First-principles data

- Ca2Rh3Cu (R-3m): vdW-DF-cx (remark: doubtful: it includes the strain energy of another functional's geometry) formation enthalpy -0.35 eV per atom
- MgHg2Zn3Se6 (P3m1): MACE-MPA-0+D3(BJ) (machine-learned potential) bulk modulus B 54 GPa
- Ru₂ZrSi (Fm3̄m), -3% uniaxial strain along [001]: WC theoretical electronic band gap 0.00 eV
- Zr4In2BO (P-3m1): MACE-MPA-0 (machine-learned potential) polycrystalline shear modulus in the Voigt-Reuss-Hill approximation 44.04 GPa, Hill Young's modulus E_H 117.5 GPa, elastic tensor component C11 162.0 GPa, elastic tensor component C12 94.08 GPa, elastic tensor component C13 92.87 GPa, elastic tensor component C33 182.7 GPa